| compound | case | method | remark | Ns↑ − Ns↓ in the atom's PAW sphere [electrons] | on-site p spin magnetisation within the PAW radius [electrons] |
|---|---|---|---|---|---|
| low-density a-InGaZnO4 (ρ = 5.24 g/cm³) | O atom (neighbours Ga at 1.91 Å (which has 4 O), Zn at 1.97 Å (4 O), Zn at 2.04 Å (4 O), In at 2.32 Å (4 O); 3.29 Å from the defect) at an O vacancy holding one H (charge 0; as H on metal; the missing O was bonded to 1 In, 1 Ga and 1 Zn; nearest metals Zn at 2.1 Å, Ga at 2.2 Å, In at 2.3 Å, Zn at 2.8 Å and In at 3.0 Å) | LAK on r²SCAN geometries | a learned potential made the glass; this form is never the stable one in HSE06 | 0.012 | 0.065 |